Computed values

HSEsol gives YVGe (P4/nmm) a net spin moment of 0.19 μ_B/atom. DFT-LDA gives the (100) Ga1 In2 P2 Sb1 surface (I-4m2) (t_film = 10.5 Å) a calculated bandgap energy of 0.32 eV. DFT-LDA gives CaBi2O4 (Fdd2) a volume per atom of 15.9 Å^3/atom. r²SCAN predicts that the (11-20) Al1 Ga2 Ni3 surface (P-3m1) (t_film = 8.1 Å) has an electronic DOS in a window of about ±0.2 eV centered on the Fermi energy of 0.494 states/eV per atom. r²SCAN gives Ga1 Hf6 In1 N1 (F-43m) a bulk modulus B0 of 139 GPa. GGA-PBEsol gives the (010) Al1 Ge1 Pt4 Sc2 surface (Amm2) (t_film = 8.8 Å) a work function of 4.10 eV. MVS predicts that the (110) K2 Li2 Sn1 Te4 surface (Fmm2) (t_film = 17.3 Å) has an electron affinity χ of 3.96 eV. HSE gives the (110) surface of Sn2HgS3 (I4/mmm) (11.5 Å film) a calculated min. direct gap of 1.570 eV. PET-MAD-S 1.6 (machine-learned potential) gives V_Zn[0] in Ba1 Mg1 Pt2 Zn1 (I-4m2) (relative to the pure elements, supercell of 25 atoms) an E_form of 1.65 eV. AM05 predicts that Cs substituting for Ba in BaMgSiS4 (P21/m) (1 in 4) has a substitution energy E_sub of 2.58 eV. LDA+SOC gives a two-dimensional structure of 2H-cadmium diiodide (P-3m1) (1 monolayer) an electron affinity χ of 4.17 eV. WC gives the (10-11) Ni1 Pt2 Si4 surface (R-3m) (t_film = 9.7 Å) an electronic DOS in a window of about ±0.2 eV centered on the Fermi energy of 0.407 states/eV per atom.